Simulation summary

* Mo/o-Hf0.5Zr0.5O2/Mo stack in short circuit ((001)-oriented Pca2_1 film, (110)-oriented metal), 8 cation planes thick, ordered alloy, at +2% biaxial strain, bcc Mo strained to fit the film, abrupt single-domain model, polarization counted from cubic fluorite: PBEsol on r2SCAN+rVV10 geometries (remark: the same calculation in r2SCAN+rVV10 missed its lab check; includes any change in the interface's bonding) change in the electron barrier on polarization switching (pointing away from the electrode minus toward it) -0.15 eV